At the r2SCAN+rVV10 level, MoCl5 adsorbed on a full inhibitor layer of 2,2,6,6-tetramethyl-3,5-heptanedione (enol) (bound by Hthd → C11H19O2* + ½ H2; 1.3 per nm²) on bare Mo(110) surface (slab cell with a surface area of 1.54 nm²) (remark: not checked against measurements) shows a molecular E_ads, negative for exothermic adsorption of -6.24 eV. According to HSE06-D3(BJ)//r2SCAN+rVV10, MoO2Br2 adsorbed on amorphous SiO2 with 4.1 OH per nm² (1.45 nm² cell) (remark: not checked against measurements; one patch of a glass that a learned potential made; the slab has a lower form) has a molecular E_ads, negative for exothermic adsorption of -1.15 eV.